SiGe (F-43m) with Zn on 1.56% of the Si sites (3.7×10²⁰ cm⁻³), ordered alloy, periodic array of neutral dopants, at the undoped r2SCAN lattice, no spin-orbit coupling
functional: LAK on r2SCAN geometries
remark: not checked against measurements
shift of the valence band edge on doping (aligned at the host's cores): 0.218 eV
spectral weight kept by the valence band edge: 71 %
share of the valence band edge on Zn: 7.0 %
shift of the conduction band edge on doping (aligned at the host's cores): 0.042 eV
spectral weight kept by the conduction band edge: 99 %
share of the conduction band edge on Zn: 0.3 %